DFT results

pristine GaAs (110) facet, surface As atom (bonded to H and 3 Ga; 0.4 Å below the adsorbate-free surface's top heavy atom) beside the adsorbed product of the step H2 → H* + H* (H2 dissociates at a bond to H), coverage = 0.74/nm2 by PBEsol ΔSCF on r²SCAN+rVV10 geometries (remark: its lab check passed, but had no case like this; its calibration, in a metal, may not carry over; the product may have lower forms) → core-level As 3d5/2 binding energy (from the vacuum level of the adsorbate-free surface, calibrated to one measured line) 46.37 eV